With PBE0-D3(BJ)/SMD//B3LYP-D4, we obtain for Si–O bond cleavage in SiF3-OSiH3 (a cluster model of SiO2) by HF in aqueous solution (6 additional explicit H₂O, etchant at 1 mol L⁻¹, associative reaction path) (remark: this method missed its lab check) a Gibbs energy ΔG of the post-reactive complex relative to the reactants at infinite separation (25 °C) of 3.0 kJ mol⁻¹. Calculations on the aqueous-phase hydrolysis of the Si-O linkage by water in the Si(OSiH3)F2-OSiH3 cluster representing SiO2 (A-type (associative) path, +1 explicit H2O, neat water) with DLPNO-CCSD(T)/CBS//B3LYP-D4 plus ωB97M-V/SMD solvation (remark: this method missed its lab check) yield a Gibbs energy ΔG of the post-reactive complex relative to the reactants at infinite separation (25 °C) of 32.5 kJ mol⁻¹. With ωB97M-V/C-PCM//B3LYP-D4, we obtain for Si–O bond cleavage in Si(OH)3-OSi(OH)3 (a cluster model of SiO2) by H3PO4 in aqueous solution (2 additional explicit H₂O, etchant at 1 mol L⁻¹, associative reaction path) (remark: this method missed its lab check) a Gibbs energy ΔG of the post-reactive complex relative to the reactants at infinite separation (25 °C) of 11.2 kJ mol⁻¹. Calculations on Si–N bond cleavage in SiF3-N(CH3)2 (a cluster model of SiCN) by HF in aqueous solution (3 additional explicit H₂O, etchant at 1 mol L⁻¹, associative reaction path) with ωB97M-V/SMD//B3LYP-D4 (remark: this method missed its lab check) yield a Gibbs energy ΔG of the post-reactive complex relative to the reactants at infinite separation (25 °C) of -118.7 kJ mol⁻¹. Calculations on the aqueous cleavage of the Si-N bond of SiCl(OH)2-NHSiH3 (a cluster model of nitride with leftover Cl) by water (helped by NH3) (3 further explicit waters, etchant at 1 mol/L, associative path) with PBE0-D3(BJ)/SMD//B3LYP-D4 (remark: this method missed its lab check) yield a Gibbs energy ΔG of the post-reactive complex relative to the reactants at infinite separation (25 °C) of -30.7 kJ mol⁻¹. With ωB97M-V/C-PCM//B3LYP-D4, we obtain for the cleavage of the Si–N bond in the oxynitride cluster model Si(OSiH3)(NH2)2–NHSiH3 of silicon oxynitride by F⁻ and NH4⁺ in water (reactants plus 3 explicit H2O, preformed etchant complex conc. 1 M, associative mechanism) (remark: this method missed its lab check) a Gibbs energy ΔG of the post-reactive complex relative to the reactants at infinite separation (25 °C) of -36.1 kJ mol⁻¹. Calculations on F⁻ attack on a Si(OH)2F-GeH3 cluster representing SiGe with Si–Ge bond rupture in aqueous medium (3 additional explicit H₂O, etchant at 1 mol L⁻¹, associative reaction path) with PBE0-D3(BJ)/SMD//B3LYP-D4 (remark: this method missed its lab check) yield a Gibbs energy ΔG of the post-reactive complex relative to the reactants at infinite separation (25 °C) of -75.3 kJ mol⁻¹. Calculations on F⁻ attack on a SiF3-OSi(OH)3 cluster representing SiO2 with Si–O bond rupture in aqueous medium (2 additional explicit H₂O, etchant at 1 mol L⁻¹, associative reaction path) with r2SCAN-D4/SMD//B3LYP-D4 (remark: this method missed its lab check) yield a Gibbs energy ΔG of the post-reactive complex relative to the reactants at infinite separation (25 °C) of -50.8 kJ mol⁻¹.